Ti₃V₅C₄ [P3m1], at the lattice parameters of Ti₃Ta₅C₄ by PBE => density of states within about 0.4 eV of the Fermi level 0.903 states/eV per atom, spin polarisation near the Fermi level 2.57 %, largest spin moment on one atom 1.362 μB
PdAu₂In₃ [Cmmm] by PBE (remark: doubtful) => density of states within about 0.4 eV of the Fermi level 0.376 states/eV per atom
V₆CN₅ [P2/m], +2% (001) biaxial strain, out-of-plane dimension fixed by optB86b-vdW => density of states within about 0.4 eV of the Fermi level 0.867 states/eV per atom
AuCu5Sn6 [P-3m1] by AM05 => density of states within about 0.4 eV of the Fermi level 0.319 states/eV per atom
NbMoV₂O₈ [Pmmm], biaxially strained by -0.8% in the (001) plane by PBE => density of states within about 0.4 eV of the Fermi level 0.514 states/eV per atom, spin polarisation near the Fermi level 58.71 %, largest spin moment on one atom 1.241 μB, energy relative to the unstrained cell 2.436 meV/atom, mean in-plane stress, positive in tension -4.217 GPa
Y₃Sc₂AlN₆ [P3m1], ordered P3m1 structure with 7% unlike-atom pairs by PBE => density of states within about 0.4 eV of the Fermi level 0.036 states/eV per atom, energy relative to the P3m1 order with 29% unlike pairs 13.49 meV/atom
ordered NiGe₀.₁₂₅Si₀.₈₇₅ [Pm], biaxially strained by -1% in the (100) plane by PBEsol => density of states within about 0.4 eV of the Fermi level 0.288 states/eV per atom, energy relative to the unstrained cell 2.428 meV/atom, mean in-plane stress, positive in tension -3.247 GPa
Ga6N5P [P3m1], +2% biaxial strain in the (0001) plane by PBEsol => density of states within about 0.4 eV of the Fermi level 0.041 states/eV per atom, energy relative to the unstrained cell 10.10 meV/atom, mean in-plane stress, positive in tension 6.263 GPa
Nb3WO8 [Immm], -1% uniaxial strain along [010] by PBE => density of states within about 0.4 eV of the Fermi level 0.459 states/eV per atom
chromium mononitride (CrN) [I4/mmm] by LDA (remark: doubtful) => density of states within about 0.4 eV of the Fermi level 0.793 states/eV per atom
FeZnSSe [Cm] by PBE (remark: doubtful) => density of states within about 0.4 eV of the Fermi level 0.684 states/eV per atom
Ta₃AlC₂ MAX phase, uniaxial [0001] strain of -1% by PBEsol => density of states within about 0.4 eV of the Fermi level 0.208 states/eV per atom, energy relative to the unstrained cell 1.469 meV/atom, uniaxial stress, positive in tension -3.266 GPa
Ni2AlO4 [I41/amd] by PBE (remark: not the ground state; doubtful) => density of states within about 0.4 eV of the Fermi level 0.473 states/eV per atom
HfTa₂NbN₄ [P3m1], ordered P3m1 structure with 10% unlike-atom pairs by PBE => density of states within about 0.4 eV of the Fermi level 0.243 states/eV per atom, energy relative to the P3m1 order with 20% unlike pairs 7.549 meV/atom
WMo5N6 [C2/m], -1% uniaxial strain along [010] by PBEsol => density of states within about 0.4 eV of the Fermi level 0.460 states/eV per atom, energy relative to the unstrained cell 1.546 meV/atom, uniaxial stress, positive in tension -5.062 GPa
Sn2Si5 [R3m], on the lattice of Ge2Si5 by PBE => density of states within about 0.4 eV of the Fermi level 0.145 states/eV per atom